With r²SCAN+rVV10, we obtain for YScH2Br4 (P-6m2, No. 187) a mean Bader basin volume V_Bader of Y of 13.4 Å3, a mean Bader basin volume V_Bader of Sc of 10.3 Å3, a mean Bader basin volume V_Bader of H of 7.1 Å3 and a mean Bader basin volume V_Bader of Br of 31.9 Å3.
Calculations on Sr3Cu2Ga4 (C2/m, No. 12) with r2SCAN yield an elastic modulus c11 of 69.4 GPa, an elastic modulus c12 of 33.5 GPa, an elastic modulus c13 of 31.3 GPa, an elastic modulus c22 of 89.4 GPa, an elastic modulus c23 of 36.3 GPa and an elastic modulus c33 of 70.0 GPa.
Calculations on (NH4)2Co(H2P2O7)2·2H2O (P-1, No. 2) with r²SCAN+U+rVV10 yield a computed bandgap energy of 4.0 eV.
With r2SCAN, we obtain for Er3Pd7P4 (C2/m, No. 12) an elastic modulus c46 of -3.5 GPa.
With r2SCAN, we obtain for La4Ni3Cu (Pmm2, No. 25) a width of the hyperbolic region of 0.00 eV and a mean imaginary dielectric constant ε₂ due to interband transitions at wavelengths of 800 to 2500 nm of 33.
With r2SCAN, we obtain for BaGa2Al (Pnma, No. 62) a mean Bader basin volume V_Bader of Ba of 27.5 Å3, a mean Bader basin volume V_Bader of Ga of 27.2 Å3 and a mean Bader basin volume V_Bader of Al of 17.7 Å3.
With r²SCAN shifted to the HSE06 gap, we obtain for K3Pm2SmO6 (C2/m) a static index of refraction (electronic only) of 1.83, an electronic contribution to the dielectric constant of 3.36, a n(589 nm) of 1.86, a long-wavelength Δn of 0.087, a double refraction for 589 nm light of 0.095 and an Abbe number (νd) of 38.
Calculations on UPu2S6 (Immm, No. 71) with HSE06 yield a computed bandgap energy of 0.4 eV.